DFT results

Q: What does DFT (r2SCAN) give for LiHgPO₄ (P4̄2₁m)?
A: The abs(C<sub>Q</sub>) for Hg is 426 MHz and the frequency of the uppermost Hg NQR line is 213 MHz.